Simulation summary

1. the gas-phase reaction Ta((CH3)3CN)(N(CH3)2)3 → Ta(N(CH3)2)3 + (CH3)3CN: a collision-limit estimate on ωB97M-V//PBE0-D3(BJ) with Lindemann falloff (remark: not checked against measurements; a species has a lower, rearranged form; the products need a change of spin) log10 of an upper bound on the rate constant in s⁻¹ (300 °C, in 100 Pa of N2) -33.2
2. bare TiN(100), reaction MoCl5 → MoCl4* + Cl* at a full inhibitor layer of HCOOH (bound by HCOOH → CHO2* + ½ H2; 5.6 per nm²), 1.78 nm² cell: optB88-vdW//r2SCAN+rVV10 (remark: not checked against measurements; a product has no bond to the surface, and might desorb) reaction energy (from the separated reactants to the adsorbed products) 0.36 eV
3. gaseous AlMe(NH2)⁺, singlet, cation of: amido(methyl)aluminium: ωB97X-D3(BJ) zero-point energy 1.666 eV, lowest harmonic wavenumber 47 cm-1, highest harmonic wavenumber 3654 cm-1
4. SiI3CH3* dissociation into CH3* and SiI3* on Cu(111): rev-vdW-DF2 (remark: not checked against measurements) reaction energy (each species adsorbed separately) -0.08 eV
5. SiO2 (amorphous, surface OH: 4.1 nm⁻²), band of the O-H stretch of hydrogen-bonded OH bonded to Si (the higher in wavenumber of 2 such; 2 modes per cell), A_cell = 1.5 nm²: r2SCAN+rVV10 (remark: such values missed their lab check in r2SCAN+rVV10; one small patch, and a learned potential made the glass; rough for a hydrogen-bonded group) anharmonic wavenumber (Morse estimate) 3394 cm-1
6. reactant complex of the gas-phase oxidative addition Ir(acac)(CO) + HI → IrH(acac)I(CO), singlet; acac: acetylacetonate: ωB97X-D3(BJ) I-H distance (bond that the reaction breaks) 1.62 Å, I-H Mayer bond order (bond that the reaction breaks) 0.94, Ir-I distance (bond that the reaction forms) 2.55 Å, Ir-I Mayer bond order (bond that the reaction forms) 0.74, Ir-H distance (bond that the reaction forms) 3.31 Å, Ir-H Mayer bond order (bond that the reaction forms) 0.03
7. a-InGaZnO4, O atom (bonded to 1 In and 3 Zn; 3.91 Å from the defect) at interstitial H (charge -1; as a hydroxyl; nearest metals Zn at 2.2 Å, Zn at 2.3 Å, Ga at 2.4 Å, In at 2.7 Å and In at 3.0 Å): HSE06 on r2SCAN geometries (remark: such values missed their lab check; a learned potential made the glass; it may ionize in a larger cell; metals trap two of the electrons, and in HSE06 such forms are almost never as stable as charge +1; includes a lasting rearrangement of the glass) quadrupole coupling C_Q of ¹⁷O -3.95 MHz
8. [In(NCS)(H2O)5]²⁺ dissolved in water, octahedral, singlet, ligand bound by 1 N; ligand, in any protonation state: thiocyanate: B3LYP-D4/C-PCM with no outer waters O-H bond length of the most positive H 0.974 Å, zero-point energy 352.0 kJ/mol, coordination number of In 6
9. In-Ga-Zn oxide (amorphous, 1:1:2 metal atomic ratio), mean spectrum of 8 random O atoms, melt-quench model no. 1, without defects, 1 eV smearing, energy calibration from the experimental ZnO peak position: r2SCAN with half a core hole (remark: such values missed their lab check; a learned potential made the glass) onset of the O K-edge absorption (where the cross-section reaches 0.25 Mb) 531.91 eV, centroid of the O K-edge absorption (over 528 to 548 eV) 538.90 eV, peak energy of the O K-edge absorption (the only peak) 537.6 eV
10. SiH4 adsorbed on hydroxylated monoclinic ZrO2(-111), with 4.5 bridging OH per nm², coverage 0.75 per nm², intact: ωB97M-V//r2SCAN+rVV10 (remark: not checked against measurements; a bond of the surface opens) adsorption energy (negative if bound) -0.77 eV
11. Sc2Pt [Pnma], r2SCAN-relaxed structure, b < a < c: LAK + Boltzmann transport with a constant relaxation time (remark: the same calculation in r2SCAN missed its lab check on Hall coefficients for a constant mean free path; so anisotropic that a polycrystal's value can lie far from the mean) ordinary weak-field Hall coefficient at 295 K (negative if electron-like) (field along a) -5.22 ×10⁻¹⁰ m³/C, ordinary weak-field Hall coefficient at 295 K (negative if electron-like) (field along b) 8.41 ×10⁻¹⁰ m³/C, ordinary weak-field Hall coefficient at 295 K (negative if electron-like) (field along c) -0.407 ×10⁻¹⁰ m³/C, ordinary weak-field Hall coefficient at 295 K (negative if electron-like) (averaged over directions) 0.927 ×10⁻¹⁰ m³/C
12. NH3 adsorbed on bare Si(100), with buckled dimers (p(2×2)), coverage 0.85 per nm², intact: RPA@PBEsol//r2SCAN+rVV10 (remark: the same calculation in CCSD(T)-corrected RPA+rSE missed its lab check) adsorption energy (negative if bound) -1.45 eV
13. splitting of a free TiCl3I molecule into neutral TiCl2I and Cl fragments: ωB97M-V//ωB97X-D3(BJ) (remark: not checked against measurements; unsure, as CCSD(T) disagrees) bond dissociation energy at 0 K 3.61 eV
14. (001)-oriented monoclinic HfO2 between (001)-oriented Ti3AlC electrodes, Ti atom (bonded to 1 C at 2.13 Å, 1 O at 2.41 Å and 4 Al at 2.76 to 3.10 Å; bonded to the added O; in the electrode's outer plane) at interstitial O (2.1 Å into the monoclinic HfO2(001) from the electrode's outer plane) in a stack: r²SCAN (remark: one small model of the interface; includes a wider rearrangement of the stack; the stack's own moments are left out) Bader charge of Ti (ground state) 1.11 e
15. bixbyite In2O3 [Ia-3], ruthenium on the indium site (Ru(In)), minimum-energy configuration at every charge state: DD-r2SCAN (remark: the supercell may bias an open shell's anisotropy; not checked against measurements) slope of the formation energy with tensile biaxial strain in the (001) plane (charge +1, Fermi level at the valence band top, minimum over orientations) 50 meV/%, slope of the formation energy with tensile biaxial strain in the (001) plane (charge +1, Fermi level at the valence band top, maximum over orientations) 77 meV/%, slope of the formation energy with tensile strain under uniaxial stress along [110] (charge +1, Fermi level at the valence band top, minimum over orientations) 17 meV/%, slope of the formation energy with tensile strain under uniaxial stress along [110] (charge +1, Fermi level at the valence band top, maximum over orientations) 34 meV/%
16. single N-for-O substitution in an amorphous oxide with cation composition In:Ga:Zn = 2:1:3, where the host O had one 1.89 Å bond to Zn and two bonds to In of 2.05 and 2.12 Å: HISS (remark: a learned potential made the glass; not checked against measurements, and a related check on crystals missed; a single hole may be bound too weakly; one site in one model) transition level below conduction band (+1/0) 0.98 eV, transition level below conduction band (0/-1) 0.10 eV, transition level above valence band (+1/0) 1.93 eV, transition level above valence band (0/-1) 2.81 eV
17. IrAl(001)/KNbO3(001)/IrAl(001) capacitor (P4mm film, Ir-terminated electrodes) under short-circuit boundary conditions, monodomain ferroelectric of 17 cation planes with KO terminations, CsCl-type IrAl epitaxially strained to it, atomically sharp interfaces: LDA on r2SCAN+rVV10 geometries (remark: the same calculation in HSE06 missed its lab check; the electrode is strained by up to 6.1%; sensitive to the k-mesh; carriers spilled into the film in r2SCAN+rVV10, so barriers and fields reflect a pinned band edge, not the interface) electron barrier (interface that the polarization points away from) 0.33 eV, electron barrier (interface that the polarization points toward) -0.34 eV, hole barrier (interface that the polarization points away from) 1.19 eV, hole barrier (interface that the polarization points toward) 1.85 eV
18. Al2O3(0001) (α phase, clean surface), surface O atom (bonded to 2 Al, and to C of the adsorbate; 0.3 Å above the adsorbate-free surface's top heavy atom) beside intact adsorbed hexafluoroacetylacetone (enol), θ = 0.73 nm⁻²: PBEsol ΔSCF on r2SCAN+rVV10 geometries (remark: its lab check passed, but had no case like this; at best metastable, as a reacted form is lower; a bond of the surface opens) core-level O 1s binding energy (from the vacuum level of the adsorbate-free surface, calibrated to one measured line) 537.46 eV, core-level O 1s binding-energy shift (relative to the substrate's own line) 2.00 eV
19. the aqueous cleavage of the Si-C bond of Si(CH3)2(OH)-CH3 (a cluster model of a low-k organosilicate) by HF2⁻, 3 further explicit waters, etchant at 1 mol/L, direct path with no adduct: ωB97M-V/SMD//B3LYP-D4 (remark: this method missed its lab check; the change with temperature is unreliable; B3LYP-D4 and ωB97M-V disagree, so the saddle may be misplaced) Gibbs energy barrier at 80 °C (largest rise from the reactants or any minimum reached first) 169.0 kJ/mol, log10 of the Eyring rate per bond in s⁻¹ (80 °C, 1 mol/L of etchant) -12.1
20. the reaction CHCHO* → HCO* + CH* on Co(0001): rev-vdW-DF2 (remark: this method missed its lab check) activation barrier from the adsorbed reactant 0.69 eV
21. manganese impurity at the CSL Σ5 (310)[001] symmetric tilt boundary in fcc rhodium, solute swapped for a Rh atom 1.8 Å from the plane of the boundary, one per 0.91 nm² of boundary area: r²SCAN (remark: this method missed its lab check) segregation energy from a substitutional site in bulk Rh (negative if bound) -0.04 eV
22. the gas-phase oxidative addition RhCl(CO) + CH3CH2I → Rh(C2H5)ClI(CO): r2SCAN-D4//ωB97X-D3(BJ) (remark: the same calculation in ωB97M-V missed its lab check on transition metals' reaction enthalpies) reaction enthalpy at 298 K -200.7 kJ/mol
23. isolated Ir atom on W(110) with a (2×1) O superstructure (1/2 ML, triply coordinated hollow sites), including reactions with the surface: RPBE (remark: the same calculation in r2SCAN+rVV10 missed its lab check; it reacts with the surface, and a lower structure may well be missing) binding energy against the free atom (positive if bound) 5.37 eV
24. amorphous HfSiO4, one He atom, at one cell's lowest site, centred 3.15 Å from the nearest atom of the undisturbed glass, closest contact He to O 3.15 Å: PBE0-D3(BJ) on r2SCAN+rVV10 geometries (remark: not checked against measurements; a learned potential made the glass) solution energy (from the free gas, negative if bound) -0.06 eV